{"compound": "ZnP2", "space_group": "I4122", "method": "DFT-HSE06", "remark": "doubtful: it includes the strain energy of another functional's geometry", "formation energy [eV per atom]": -0.23, "experimental value": "ZnP2 (phase not stated): formation enthalpy = -101.7 kJ/mol, or -0.3513 eV/atom (298 K)"}